{"formula": "first transition state (TS1) along the pathway by which HF breaks the Si–Ge bond of Si(GeH3)(OH)2-GeH3 (a cluster representing SiGe) in water", "case": "6 further explicit waters, etchant at 1 mol/L, associative path; at this point: Si-F forms", "xc": "B3LYP-D4/C-PCM", "distance between the central Si and the leaving Ge [Å]": 2.390, "magnitude of the imaginary vibrational frequency [cm-1]": 76, "forming Si–F bond distance [Å]": 2.369, "angle between the forming bond and the leaving-group bond [deg]": 78}
{"formula": "the third transition state in the aqueous cleavage of the Si-Ge bond of Si(OH)3-Ge(SiH3)3 (a cluster model of SiGe) by OH⁻", "case": "3 further explicit waters, etchant at 1 mol/L, associative path; at this point: H transfer", "xc": "B3LYP-D4/C-PCM", "distance between the central Si and the leaving Ge [Å]": 3.920, "magnitude of the imaginary vibrational frequency [cm-1]": 1353}
{"formula": "third transition state in the aqueous cleavage of the Si-Ge bond of SiH2-Ge on an edge of a ten-atom cage cut from silicon and capped with H, as on a (100) face, with Si elsewhere (a cluster model of SiGe) by HF", "case": "3 further explicit waters, etchant at 1 mol/L, associative path; at this point: 2 H transfers", "xc": "B3LYP-D4/C-PCM", "distance between the central Si and the leaving Ge [Å]": 3.664, "magnitude of the imaginary vibrational frequency [cm-1]": 971}
{"formula": "third intermediate in the aqueous cleavage of the Si-Ge bond of Si(OH)3-GeH3 (a cluster model of SiGe) by water (helped by NH3)", "case": "3 further explicit waters, etchant at 1 mol/L, associative path; at this point: with the bond broken and a new group on the center", "xc": "B3LYP-D4/C-PCM", "distance between the central Si and the leaving Ge [Å]": 4.535}
{"formula": "TS2 for cleavage of the Si–Ge bond of the SiGe model cluster Si(GeH3)(SiH3)(OH)-GeH3 by HF in water", "case": "3 further explicit waters, etchant at 1 mol/L, associative path; at this point: Si-Ge breaks", "xc": "B3LYP-D4/C-PCM", "distance between the central Si and the leaving Ge [Å]": 3.667, "magnitude of the imaginary vibrational frequency [cm-1]": 35}
{"formula": "first intermediate in Si–Ge bond rupture by aqueous OH⁻ attack on a Si(GeH3)(OH)2–GeH3 cluster representing SiGe", "case": "4 further explicit waters, etchant at 1 mol/L, associative path; at this point: adduct", "xc": "B3LYP-D4/C-PCM", "distance between the central Si and the leaving Ge [Å]": 2.582}
{"formula": "transition state in the aqueous oxidation of the Si-Ge bond of Si(GeH3)3-GeH3 (a cluster model of SiGe) by H2SO5", "case": "3 further explicit waters, etchant at 1 mol/L, its parts already together, one-step oxidation; at this point: Si-O forms, Ge-O forms, Si-Ge breaks, O-O breaks and 2 H transfers", "xc": "B3LYP-D4/C-PCM", "distance between the central Si and the leaving Ge [Å]": 2.499, "magnitude of the imaginary vibrational frequency [cm-1]": 556, "forming Si–O bond distance [Å]": 2.217, "angle between the forming bond and the leaving-group bond [deg]": 68}